Computed values

## Fr2NiCl6 (#225), (110) surface plane, 10.9-Å-thick slab
r2SCAN results
E_surf: 0.13 J/m2

## LaRuIrGa2 (#119), (100) surface plane, 6.5-Å-thick slab
MACE-MPA-0 (machine-learned potential) results
E_surf: 1.51 J/m2

## Sc3AgAl3Ge2 (#189), (10-10) surface plane, 11.7-Å-thick slab
PBEsol results
E_surf: 1.29 J/m2

## Pd6SiSb2 (#189), (10-10) surface plane, 18.1-Å-thick slab
LDA results
remark: doubtful: it includes the strain energy of another functional's geometry
E_surf: 1.18 J/m2

## Ca2Pd3Sb (#194), (10-10) surface plane, 14.5-Å-thick slab
HSE12s results
remark: doubtful: it includes the strain energy of another functional's geometry
E_surf: 0.88 J/m2

## Y8Al (#139), (110) surface plane, 22.1-Å-thick slab
rMS-RPBEl results
remark: doubtful: it includes the strain energy of another functional's geometry
E_surf: 0.98 J/m2

## ordered Mg0.5Zn0.5Se (#26), (010) surface plane, 7.1-Å-thick slab
r²SCAN+D3(BJ)+SOC results
remark: doubtful: it includes the strain energy of another functional's geometry
E_surf: 0.59 J/m2

## rhombohedral BaBiO3 (#148), (11-20) surface plane, 9.3-Å-thick slab
HSEsol results
remark: doubtful: it includes the strain energy of another functional's geometry
E_surf: 0.60 J/m2

## KGaSe2 (#15), (001) surface plane, 10.7-Å-thick slab
SCAN+rVV10 results
remark: doubtful: it includes the strain energy of another functional's geometry
E_surf: 0.40 J/m2

## CoPt (P4/nmm), (001) surface, 14.4 Å film
LDA results
remark: doubtful: it includes the strain energy of another functional's geometry
E_surf: 2.41 J/m2

## Pt4NiAg (#123), (101) surface plane, 10.7-Å-thick slab
PBEsol results
E_surf: 2.06 J/m2

## In6GaSn2 (#12), (100) surface plane, 12.4-Å-thick slab
PBEsol results
E_surf: 0.53 J/m2

## vacancy-ordered double perovskite Cs2TeBr6 (Fm-3m), (111) surface, 12.6 Å film
LDA results
remark: doubtful: it includes the strain energy of another functional's geometry
E_surf: 0.11 J/m2

## ordered Mg0.4Cd0.6S0.6Te0.4 (#160), (11-20) surface plane, 4.3-Å-thick slab
r²SCAN+D3(BJ) results
E_surf: 0.41 J/m2

## ordered CdS0.2Se0.6Te0.2 (#160), (11-20) surface plane, 8.6-Å-thick slab
r2SCAN results
E_surf: 0.31 J/m2

## Fr2TlAlF6 (#225), (110) surface plane, 6.4-Å-thick slab
PET-MAD-S 1.6 (machine-learned potential) results
E_surf: 0.27 J/m2